DFT results

We ran PBEsol+D3(BJ) on ordered MgS<sub>0.5</sub>Se<sub>0.5</sub>(110) surface (#122) (thickness t = 10.2 Å) and found that its VBM depth below vacuum is 6.26 eV.

When In1 Po1 Rb1(001) surface (#63) (thickness t = 8.3 Å) is calculated with MS0, the VBM depth below vacuum is 3.55 eV.